Simulation summary

## low-density non-crystalline InGaZnO4 (mass density 5.53 g/cm³), Ga atom (bonded to 4 O; 3.26 Å from the defect) at an O vacancy (charge +2; the missing O was bonded to 1 In and 3 Zn; nearest metals Zn at 2.1 Å, In at 2.2 Å, Zn at 2.7 Å, Zn at 2.8 Å and Ga at 3.3 Å)
LAK on r2SCAN geometries results
remark: such values missed their lab check; a learned potential made the glass
quadrupole coupling C_Q of ⁷¹Ga: -7.8 MHz